{"formula": "Ta3LuO9", "sg": "P21/m, no. 11", "xc": "r²SCAN shifted to the HSE06 gap", "zero-frequency electronic refractive index": 2.14, "electronic dielectric constant": 4.58, "refractive index n (λ = 589 nm)": 2.19, "birefringence Δn at long wavelengths": 0.066, "refractive-index anisotropy at 589 nm": 0.077, "Abbe number (νd)": 31}
{"formula": "BeKCl3", "sg": "C2/m, no. 12", "xc": "r²SCAN+rVV10 shifted to the HSE06 gap", "zero-frequency electronic refractive index": 1.65, "electronic dielectric constant": 2.73, "refractive index n (λ = 589 nm)": 1.67, "birefringence Δn at long wavelengths": 0.021, "refractive-index anisotropy at 589 nm": 0.022, "Abbe number (νd)": 55}
{"formula": "AlHgNaCl6", "sg": "C2, no. 5", "xc": "r²SCAN+rVV10 shifted to the HSE06 gap", "zero-frequency electronic refractive index": 1.66, "electronic dielectric constant": 2.77, "refractive index n (λ = 589 nm)": 1.69, "birefringence Δn at long wavelengths": 0.153, "refractive-index anisotropy at 589 nm": 0.168, "Abbe number (νd)": 40}
{"formula": "C5H11Cl2O3V", "sg": "P-1, no. 2", "xc": "r²SCAN+rVV10 shifted to the HSE06 gap", "zero-frequency electronic refractive index": 1.77, "electronic dielectric constant": 3.14, "refractive index n (λ = 589 nm)": 1.82, "birefringence Δn at long wavelengths": 0.101, "refractive-index anisotropy at 589 nm": 0.125, "Abbe number (νd)": 20}
{"formula": "UAgFrSe3", "sg": "Cmcm, no. 63", "xc": "r²SCAN+rVV10 shifted to the HSE06 gap", "zero-frequency electronic refractive index": 2.38, "electronic dielectric constant": 5.66, "refractive index n (λ = 589 nm)": 2.61, "birefringence Δn at long wavelengths": 0.280, "refractive-index anisotropy at 589 nm": 0.529, "direct absorption onset at α = 1 μm⁻¹ [eV]": 2.29}
{"formula": "AuInS2", "sg": "P21", "xc": "r²SCAN+rVV10 shifted to the HSE06 gap", "zero-frequency electronic refractive index": 2.57, "electronic dielectric constant": 6.61, "refractive index n (λ = 589 nm)": 2.79, "birefringence Δn at long wavelengths": 0.154, "refractive-index anisotropy at 589 nm": 0.223, "direct absorption onset at α = 1 μm⁻¹ [eV]": 2.19}
{"formula": "ordered RbTa0.5Nb0.5O3", "sg": "Fm-3m, no. 225", "xc": "r²SCAN shifted to the HSE06 gap", "zero-frequency electronic refractive index": 2.24, "electronic dielectric constant": 5.02, "refractive index n (λ = 589 nm)": 2.34, "Abbe number (νd)": 15, "direct absorption onset at α = 1 μm⁻¹ [eV]": 3.56, "computed offset of the absorption onset above the band gap [eV]": 0.51}
{"formula": "GaLiRb2Br6", "sg": "Fm-3m, no. 225", "xc": "r²SCAN+rVV10 shifted to the HSE06 gap", "zero-frequency electronic refractive index": 1.88, "electronic dielectric constant": 3.54, "refractive index n (λ = 589 nm)": 1.95, "direct absorption onset at α = 1 μm⁻¹ [eV]": 2.95, "computed offset of the absorption onset above the band gap [eV]": 0.54, "direct absorption onset at α = 10 μm⁻¹ [eV]": 3.77}
{"formula": "PaWO4", "sg": "I-4m2", "xc": "r²SCAN+U shifted to the HSE06 gap", "zero-frequency electronic refractive index": 2.27, "electronic dielectric constant": 5.15, "refractive index n (λ = 589 nm)": 2.61, "birefringence Δn at long wavelengths": 0.188, "refractive-index anisotropy at 589 nm": 0.368, "direct absorption onset at α = 1 μm⁻¹ [eV]": 1.92}
{"formula": "Sc2Cu2Ge4O13", "sg": "P21/m, no. 11", "xc": "r²SCAN shifted to the HSE06 gap", "zero-frequency electronic refractive index": 1.78, "electronic dielectric constant": 3.16, "refractive index n (λ = 589 nm)": 1.80, "birefringence Δn at long wavelengths": 0.077, "refractive-index anisotropy at 589 nm": 0.086, "Abbe number (νd)": 44}
{"formula": "NiSrF6", "sg": "R-3m, no. 166", "xc": "r²SCAN+U shifted to the HSE06 gap", "zero-frequency electronic refractive index": 1.75, "electronic dielectric constant": 3.06, "refractive index n (λ = 589 nm)": 1.80, "birefringence Δn at long wavelengths": 0.068, "refractive-index anisotropy at 589 nm": 0.076, "Abbe number (νd)": 20}
{"formula": "Mo2VS4", "sg": "C2/c, no. 15", "xc": "r²SCAN shifted to the HSE06 gap", "zero-frequency electronic refractive index": 3.89, "electronic dielectric constant": 15.1, "refractive index n (λ = 589 nm)": 4.32, "birefringence Δn at long wavelengths": 0.603, "refractive-index anisotropy at 589 nm": 0.551, "direct absorption onset at α = 1 μm⁻¹ [eV]": 1.21}
{"formula": "V2PaK3S6", "sg": "C2/m, no. 12", "xc": "r²SCAN shifted to the HSE06 gap", "zero-frequency electronic refractive index": 2.35, "electronic dielectric constant": 5.54, "refractive index n (λ = 589 nm)": 2.60, "birefringence Δn at long wavelengths": 0.282, "refractive-index anisotropy at 589 nm": 0.483, "direct absorption onset at α = 1 μm⁻¹ [eV]": 2.45}
{"formula": "Ca5Ta4O15", "sg": "P-3c1", "xc": "r²SCAN shifted to the HSE06 gap", "zero-frequency electronic refractive index": 2.02, "electronic dielectric constant": 4.09, "refractive index n (λ = 589 nm)": 2.07, "birefringence Δn at long wavelengths": 0.094, "refractive-index anisotropy at 589 nm": 0.100, "Abbe number (νd)": 34}
{"formula": "SmKSe4", "sg": "P4/nbm, no. 125", "xc": "r²SCAN+rVV10 shifted to the HSE06 gap", "zero-frequency electronic refractive index": 2.61, "electronic dielectric constant": 6.81, "refractive index n (λ = 589 nm)": 2.91, "birefringence Δn at long wavelengths": 0.545, "refractive-index anisotropy at 589 nm": 0.765, "direct absorption onset at α = 1 μm⁻¹ [eV]": 2.33}
{"formula": "Li3Pr2B3O9", "sg": "P21/c, no. 14", "xc": "r²SCAN shifted to the HSE06 gap", "zero-frequency electronic refractive index": 1.77, "electronic dielectric constant": 3.12, "refractive index n (λ = 589 nm)": 1.79, "birefringence Δn at long wavelengths": 0.071, "refractive-index anisotropy at 589 nm": 0.075, "Abbe number (νd)": 58}
{"formula": "NaYTiO4", "sg": "Pbcm", "xc": "r²SCAN shifted to the HSE06 gap", "zero-frequency electronic refractive index": 1.97, "electronic dielectric constant": 3.86, "refractive index n (λ = 589 nm)": 2.01, "birefringence Δn at long wavelengths": 0.078, "refractive-index anisotropy at 589 nm": 0.076, "Abbe number (νd)": 32}
{"formula": "Ac2CeK3S6", "sg": "C2/m, no. 12", "xc": "r²SCAN+rVV10 shifted to the HSE06 gap", "zero-frequency electronic refractive index": 1.96, "electronic dielectric constant": 3.82, "refractive index n (λ = 589 nm)": 2.00, "birefringence Δn at long wavelengths": 0.084, "refractive-index anisotropy at 589 nm": 0.095, "Abbe number (νd)": 29}
{"formula": "inverse spinel Ga2CuO4", "sg": "Imma, no. 74", "xc": "r²SCAN shifted to the HSE06 gap", "zero-frequency electronic refractive index": 1.98, "electronic dielectric constant": 3.91, "refractive index n (λ = 589 nm)": 2.04, "birefringence Δn at long wavelengths": 0.086, "refractive-index anisotropy at 589 nm": 0.098, "Abbe number (νd)": 19}
{"formula": "Ca3Al2TiSi3O13F2", "sg": "P-1", "xc": "r²SCAN shifted to the HSE06 gap", "zero-frequency electronic refractive index": 1.74, "electronic dielectric constant": 3.04, "refractive index n (λ = 589 nm)": 1.77, "birefringence Δn at long wavelengths": 0.055, "refractive-index anisotropy at 589 nm": 0.064, "Abbe number (νd)": 42}
{"formula": "IrSbS", "sg": "P21/c, no. 14", "xc": "r²SCAN shifted to the HSE06 gap", "zero-frequency electronic refractive index": 3.62, "electronic dielectric constant": 13.1, "refractive index n (λ = 589 nm)": 4.35, "birefringence Δn at long wavelengths": 0.103, "refractive-index anisotropy at 589 nm": 0.260, "direct absorption onset at α = 1 μm⁻¹ [eV]": 2.04}
{"formula": "BaSr2PbF8", "sg": "I4/mmm", "xc": "r²SCAN shifted to the HSE06 gap with spin–orbit coupling", "zero-frequency electronic refractive index": 1.58, "electronic dielectric constant": 2.49, "refractive index n (λ = 589 nm)": 1.59, "birefringence Δn at long wavelengths": 0.003, "refractive-index anisotropy at 589 nm": 0.003, "Abbe number (νd)": 53}
{"formula": "Mn2Fr3Br7", "sg": "I4/mmm, no. 139", "xc": "r²SCAN+U+rVV10 shifted to the HSE06 gap", "zero-frequency electronic refractive index": 1.84, "electronic dielectric constant": 3.40, "refractive index n (λ = 589 nm)": 1.89, "birefringence Δn at long wavelengths": 0.000, "refractive-index anisotropy at 589 nm": 0.001, "Abbe number (νd)": 29}
{"formula": "C9H6O2", "sg": "P-1, no. 2", "xc": "r²SCAN+rVV10 shifted to the HSE06 gap", "zero-frequency electronic refractive index": 1.85, "electronic dielectric constant": 3.42, "refractive index n (λ = 589 nm)": 1.92, "birefringence Δn at long wavelengths": 0.612, "refractive-index anisotropy at 589 nm": 0.704, "Abbe number (νd)": 15}
{"formula": "C8H6O2", "sg": "P21/c, no. 14", "xc": "r²SCAN+rVV10 shifted to the HSE06 gap", "zero-frequency electronic refractive index": 1.82, "electronic dielectric constant": 3.30, "refractive index n (λ = 589 nm)": 1.87, "birefringence Δn at long wavelengths": 0.405, "refractive-index anisotropy at 589 nm": 0.462, "Abbe number (νd)": 19}
{"formula": "AgCu2TaSe4", "sg": "P-42m", "xc": "r²SCAN+rVV10 shifted to the HSE06 gap", "zero-frequency electronic refractive index": 2.57, "electronic dielectric constant": 6.61, "refractive index n (λ = 589 nm)": 2.79, "birefringence Δn at long wavelengths": 0.093, "refractive-index anisotropy at 589 nm": 0.137, "direct absorption onset at α = 1 μm⁻¹ [eV]": 3.04}
{"formula": "Tl4RbF5", "sg": "I4/m, no. 87", "xc": "r²SCAN shifted to the HSE06 gap", "zero-frequency electronic refractive index": 1.93, "electronic dielectric constant": 3.72, "refractive index n (λ = 589 nm)": 2.00, "birefringence Δn at long wavelengths": 0.007, "refractive-index anisotropy at 589 nm": 0.011, "Abbe number (νd)": 17}
{"formula": "Tl2U2Se5", "sg": "Cmce", "xc": "r²SCAN+rVV10 shifted to the HSE06 gap", "zero-frequency electronic refractive index": 3.16, "electronic dielectric constant": 10.0, "refractive index n (λ = 589 nm)": 3.41, "birefringence Δn at long wavelengths": 0.307, "refractive-index anisotropy at 589 nm": 0.282, "direct absorption onset at α = 1 μm⁻¹ [eV]": 1.37}
{"formula": "MgAgCsS2", "sg": "Cmme, no. 67", "xc": "r²SCAN+rVV10 shifted to the HSE06 gap", "zero-frequency electronic refractive index": 2.09, "electronic dielectric constant": 4.38, "refractive index n (λ = 589 nm)": 2.18, "birefringence Δn at long wavelengths": 0.060, "refractive-index anisotropy at 589 nm": 0.071, "Abbe number (νd)": 17}
{"formula": "CrBF4Cl", "sg": "C2/m, no. 12", "xc": "r²SCAN+U+rVV10 shifted to the HSE06 gap", "zero-frequency electronic refractive index": 1.50, "electronic dielectric constant": 2.26, "refractive index n (λ = 589 nm)": 1.52, "birefringence Δn at long wavelengths": 0.086, "refractive-index anisotropy at 589 nm": 0.093, "Abbe number (νd)": 61}
{"formula": "C7H7BrN2O", "sg": "P21, no. 4", "xc": "r²SCAN+rVV10 shifted to the HSE06 gap", "zero-frequency electronic refractive index": 1.79, "electronic dielectric constant": 3.21, "refractive index n (λ = 589 nm)": 1.84, "birefringence Δn at long wavelengths": 0.134, "refractive-index anisotropy at 589 nm": 0.157, "Abbe number (νd)": 23}
{"formula": "AgBiO2", "sg": "P21/m", "xc": "r²SCAN+rVV10 shifted to the HSE06 gap", "zero-frequency electronic refractive index": 2.42, "electronic dielectric constant": 5.88, "refractive index n (λ = 589 nm)": 2.56, "birefringence Δn at long wavelengths": 0.136, "refractive-index anisotropy at 589 nm": 0.168, "Abbe number (νd)": 13}